Computed values

With PET-OMAD-S (machine-learned potential), we obtain for Zn3CdC4N8 [#166] an elastic constant C44 of 9.89 GPa, a highest zone-centre vibration of the computed cell of 2049 cm⁻¹, an energy of mixing from CdCN2 and ZnCN2 in the R-3m structure of 11.59 meV/atom and a Poisson's ratio (Hill average) of 0.383.